Computed values

PdV₇ (Im3̄m) by DFT (PBE) => volume 13.6 A^3/atom
TaLi₃S₄ (P4̄3m) by HSE06 hybrid DFT => calculated minimum vertical gap between the valence and conduction bands 4.53 eV, calculated density 2.43 g/cc, energy relative to the most stable decomposition products 25 meV per atom
Fe₂SrSe₄ (Ama2) by r2SCAN+rVV10 => volume 25.9 A^3/atom
Au₄Gd₃Ge₄ (Immm) by r2SCAN meta-GGA => net magnetic moment μ 0.66 μ_B/atom